Simulation summary

* K5PH2 in P4/mmm: PET-OMat-S+D3(BJ) (machine-learned potential) elastic constant C11 29.01 GPa, elastic constant C12 4.16 GPa, elastic constant C13 0.62 GPa, elastic constant C33 8.91 GPa, elastic constant C44 -4.50 GPa
* hexagonal AlWHf in P6̄m2: PET-OMat-S (machine-learned potential) (remark: doubtful: the cell is unstable against strain in DFT) elastic constant C11 250.6 GPa, elastic constant C12 141.2 GPa, elastic constant C13 69.93 GPa, elastic constant C33 328.1 GPa, elastic constant C44 -18.64 GPa
* trigonal Pb₃C₂Ge in P3m1: PET-OMat-S (machine-learned potential) elastic constant C11 85.63 GPa, elastic constant C12 30.68 GPa, elastic constant C13 18.61 GPa, elastic constant C33 61.13 GPa, elastic constant C44 -9.75 GPa
* trigonal Ga₅SbP₆ in P3m1: PET-OMat-S (machine-learned potential) elastic constant C11 89.62 GPa, elastic constant C12 69.81 GPa, elastic constant C13 31.54 GPa, elastic constant C33 120.6 GPa, elastic constant C44 -193.8 GPa